Calculated properties

pair of neutral La and Bi atoms in vacuum, pair energy minus the sum of the isolated-atom energies, lowest state found; scalar-relativistic CCSD(T) (remark: not checked against measurements; lacks spin-orbit coupling, which matters here); interaction energy (1.2 Å apart): 179.7 eV; interaction energy (1.3 Å apart): 124.4 eV; interaction energy (1.4 Å apart): 87.16 eV; interaction energy (1.5 Å apart): 61.37 eV; interaction energy (1.6 Å apart): 43.01 eV; interaction energy (1.8 Å apart): 20.63 eV
amorphous In-Ga-Zn-O (In:Ga:Zn = 5:1:3), O atom (neighbours Zn at 1.84 Å (which has 4 O), In at 2.07 Å (5 O), In at 2.12 Å (5 O); 3.06 Å from the defect) at an O vacancy holding one H (charge +1; as H on metal; the missing O was bonded to 3 In and 1 Zn; nearest metals In at 1.9 Å, In at 2.5 Å, In at 2.5 Å, Zn at 2.6 Å and In at 3.3 Å); DFT-r2SCAN (remark: such values missed their lab check; a learned potential made the glass; includes a lasting rearrangement of the glass); quadrupole coupling C_Q of ¹⁷O: 5.13 MHz; field-gradient asymmetry η: 0.28
tetragonal (P42/nmc) Hf0.5Zr0.5O2 with Ba on 3.12% of the cation sites and compensating vacancies on 1.56% of the O sites, clamped to the polar phase's (001) plane at +1% biaxial strain, in its own lowest orientation, one quasi-random Zr16Hf15BaO63 cell; DFT-PBEsol (remark: the same calculation in r2SCAN+rVV10 missed its lab check; the tetragonal cell is distorted, and is tetragonal only on average); mean static permittivity (at fixed strain): 43.9; static permittivity normal to the film (at fixed strain, with its fourfold axis in the film's plane): 56.8; lowest principal static permittivity (at fixed strain): 25.0; middle principal static permittivity (at fixed strain): 38.0; highest principal static permittivity (at fixed strain): 68.7
gaseous InF3(CO), name: carbonyltrifluoroindium; ωB97M-V without VV10//ωB97X-D3(BJ) (remark: not checked against measurements); mean static electronic polarizability: 6.40 Å³
S_Ge in free-standing puckered monolayer GeS; r2SCAN+rVV10 with spin–orbit coupling (remark: the same atoms are lower as another defect; one charge is never the lowest in HSE06 (negative U); such values missed their lab check); transition level above valence band (0/-1): 1.32 eV; transition level below conduction band (0/-1): 0.63 eV; transition level relative to the vacuum level (0/-1): -4.01 eV
reaction Al(acac)(CH3)2* → Al(acac)(CH3)* + CH3* on Al/Rh-terminated RhAl(110), acac: acetylacetonate; rev-vdW-DF2 (remark: the saddle has no imaginary mode on a rigid slab; an earlier saddle may be higher); Al-C distance in the transition state (breaking bond): 2.92 Å; net Bader charge on the adsorbate in the transition state: -1.01 e; zero-point correction to the forward barrier: -0.02 eV
α-quartz SiO2, C incorporated on the Si sublattice (C_Si), C1-symmetric defect with net charge +1; DFT-r2SCAN; mean distance from C to 3 O neighbours (for the defect's C): 1.281 Å; net spin moment: 1 μB
gas-phase reaction HN(CH3)2 + SiCl(OSiH3)3 → HCl + Si(OSiH3)3(N(CH3)2), second reactant: a molecular model of a chloride; surface modeled: silica; transition-state theory with Eckart tunneling on PBE0-D3(BJ)//ωB97X-D3(BJ) (remark: not checked against measurements; overstated, as the saddle lies below the reactants); log10 of the rate constant in cm³ molecule⁻¹ s⁻¹ (100 °C, high-pressure limit): -18.3; log10 of the rate constant in cm³ molecule⁻¹ s⁻¹ (200 °C, high-pressure limit): -18.0; log10 of the rate constant in cm³ molecule⁻¹ s⁻¹ (300 °C, high-pressure limit): -17.8; log10 of the rate constant in cm³ molecule⁻¹ s⁻¹ (400 °C, high-pressure limit): -17.5